Crystal, Space group, System, Method, Calculated electronic band gap [eV], experiment
Ba2PbV6O18, C222, -, HISS, 5.31, -
W4Nb2C3Si3, "P3m1, no. 156", -, DFT (LDA), 0.00, -
PtSe2, "Fd-3m, no. 227", on the lattice of PtS2, DFT-HSE06, 0.76, "PtSe2 (1T, P-3m1): band gap = 0.62 eV (film, bilayer, scanning tunneling spectroscopy)"
Fr2CdH4, I4/mmm, on the lattice of Fr2MgH4, DFT-HSE06, 2.42, -
CdGaAlSSe3, "P1, no. 1", +1% biaxial strain in the (001) plane, HSE12, 3.23, -
AgAuAl2O4, "P-6m2, no. 187", -, DFT-r2SCAN, 0.76, -
Ag2CuAuSb2, "P-4m2, no. 115", -, optB88-vdW, 0.00, -
Cu3PS4, "Pmn2_1, no. 31", "-1.5% biaxial strain in the (010) plane, other dimensions held", DFT-PBEsol, 1.11, -